electron-attachment-induced cleavage of vapor-phase RhOI into neutral RhI and the atomic oxygen anion | r2SCAN-D4//ωB97X-D3(BJ) (remark: not checked against measurements) | reaction threshold energy from thermochemistry at 0 K: 2.76 eV
the gas-phase dissociative electron attachment e⁻ + WOCl4(NCMe) → WOCl3(NCMe) + Cl⁻, NCMe: acetonitrile | ωB97M-V//ωB97X-D3(BJ) (remark: not checked against measurements) | reaction threshold energy from thermochemistry at 0 K: -1.21 eV
the gas-phase dissociative ionization e⁻ + PFCl → PCl + F⁺ + 2 e⁻ | r2SCAN-D4//ωB97X-D3(BJ) (remark: not checked against measurements) | reaction threshold energy from thermochemistry at 0 K: 22.36 eV
gas-phase dissociative ionization e⁻ + GaPhCl2 → GaCl2 + Ph⁺ + 2 e⁻ | ωB97M-V//ωB97X-D3(BJ) (remark: not checked against measurements) | reaction threshold energy from thermochemistry at 0 K: 11.76 eV